Calculated properties

Within r2SCAN, BeCaGe (P6₃/mmc, no. 194) is found to have an energy of formation of -0.5 eV/atom.
Within r2SCAN, LuGdO₃ (R3̄, no. 148) is found to have an energy of formation of -3.7 eV/atom.
AlCrO₄H₂ (Pm, no. 6) was studied in r2SCAN+U, where its energy of formation equals -2.2 eV/atom.
AlSiO₂N (Cc, no. 9) was studied in r2SCAN, where its energy of formation equals -2.5 eV/atom.
AlBe₂KO₄ (P3̄m1, no. 164) was studied in r2SCAN, where its energy of formation equals -2.7 eV/atom.
ordered AgCd₀.₇₅Zn₀.₂₅ (P4/mmm, no. 123) was studied in r2SCAN, where its energy of formation equals -0.1 eV/atom.
V₂TiN₃ (R3̄m, no. 166) was studied in r2SCAN, where its energy of formation equals -1.4 eV/atom.
SnNi₂Sc₂Te (P4̄m2, no. 115) was studied in HSE06, where its energy of formation equals -0.9 eV/atom.
NbTi (Pnma, no. 62) was studied in r2SCAN+D4, where its energy of formation equals 0.1 eV/atom.
Within r2SCAN, IrReGeSi₂ (Pbcn, no. 60) is found to have an energy of formation of -0.4 eV/atom.
Hf₅Ca₃N₈ (R3̄m, no. 166) was studied in r2SCAN, where its energy of formation equals -1.8 eV/atom.
Within r2SCAN, Bi₂O₃ (I4̄3m, no. 217) is found to have an energy of formation of -1.0 eV/atom. In the lab, Bi2O3 (P21/c) shows a formation enthalpy of -573.9 kJ/mol.
Within rev-vdW-DF2, BiSbB₃N₃ (P3, no. 143) is found to have an energy of formation of -1.0 eV/atom.
AuTlGeTe₃ (Cmcm, no. 63) was studied in r2SCAN, where its energy of formation equals -0.1 eV/atom.
SiOS (P41) was studied in r2SCAN, where its energy of formation equals -1.7 eV/atom.
Pb₂Tl₂O₃ (I2₁3, no. 199) was studied in rev-vdW-DF2, where its energy of formation equals -0.9 eV/atom.